Q: What does ωB97M-V//ωB97X-D3(BJ) give for the gas-phase dissociative ionization e⁻ + Hf(CH2tBu)Cl3 → HfCl3⁺ + CH2tBu + 2 e⁻ (remark: not checked against measurements)?
A: The E_th (thermochemical, 0 K) is 11.09 eV.

Task: estimate the ωB97M-V//ωB97X-D3(BJ) result for the dissociation of GaCl2(OSiH3)⁻ into GaCl(OSiH3)⁻ and Cl in the gas phase (remark: not checked against measurements).
Answer: ΔE of dissociation at 0 K 2.92 eV